La6Al2GeS14 (P3) | DFT (r2SCAN) | r.m.s. amplitude of thermal vibration of S along the c-axis at T = 298 K: 0.100 Å | rms thermal displacement of S atoms normal to the c axis at 298 K: 0.094 Å
MgHgZn₂Se₄ (I-42m) | r²SCAN+rVV10 | r.m.s. amplitude of thermal vibration of Mg along the c-axis at T = 298 K: 0.117 Å | rms thermal displacement of Mg atoms normal to the c axis at 298 K: 0.124 Å | r.m.s. amplitude of thermal vibration of Hg along the c-axis at T = 298 K: 0.144 Å | rms thermal displacement of Hg atoms normal to the c axis at 298 K: 0.160 Å | r.m.s. amplitude of thermal vibration of Zn along the c-axis at T = 298 K: 0.124 Å | rms thermal displacement of Zn atoms normal to the c axis at 298 K: 0.124 Å